Simulation summary

When an O atom (neighbours Ga at 1.82 Å (which has 5 O), Ga at 1.92 Å (4 O), Zn at 1.97 Å (4 O); 2.48 Å from the defect) at interstitial H (charge -1; as H on metal; nearest metals Ga at 1.6 Å, In at 2.0 Å, Ga at 2.9 Å, Ga at 3.1 Å and Ga at 3.1 Å) in a-InGaZnO4 (low density, 5.24 g/cc) is calculated with r2SCAN ΔSCF (remark: not checked against measurements; a learned potential made the glass; usually not the lowest form at this charge; without the cell's charged background, about 0.2 eV higher per unit of positive charge), the O 1s XPS binding energy shift vs. the mean over O atoms in the defect-free film is -0.15 eV.
When the point defect Au_Hf in baddeleyite-type hafnium oxide (charge +2, spin 1/2, about C1 symmetry, nucleus: O with 4 Hf at 2.15 to 2.24 Å, 2.52 Å from the atom with the most spin) is calculated with r2SCAN on HSE06 geometries, the ¹⁷O NQCC is -0.57 MHz and the integrated spin magnetization in the atom's Voronoi volume is 0.032 electrons.
We ran optB88-vdW//r2SCAN+rVV10 on the reaction Ru(EtCp)2 → Ru(EtCp)* + EtCp* (Ru(EtCp)2 = bis(ethylcyclopentadienyl)ruthenium) at a full inhibitor layer of pyridine (bound by pyridine → C5H4N* + ½ H2; 4.7 per nm²) on clean tungsten (110) surface (1.48 nm² periodic slab model) (remark: not checked against measurements; from a constrained structure, not a true saddle; the inhibitors move aside, over an unknown barrier) and found that its ΔE‡ relative to the separated reactants is 7.24 eV, its reaction barrier from the adsorbed state is 8.13 eV and its ΔE_TS, inhibited minus uninhibited surface, each at its best site is 10.00 eV.
We ran HSE06 on r2SCAN geometries on an O atom (bonded to 2 In and 1 Ga; 3.12 Å from the defect) at interstitial H (charge -1; as H on metal; nearest metals Ga at 1.6 Å, In at 2.2 Å, Zn at 2.5 Å, In at 3.4 Å and Ga at 3.5 Å) in amorphous InGaZnO_x (In/Ga/Zn molar ratio 1/1/4) (remark: such values missed their lab check; a learned potential made the glass; usually not the lowest form at this charge; includes a lasting rearrangement of the glass) and found that its nuclear quadrupole coupling constant C_Q of ¹⁷O is 4.47 MHz.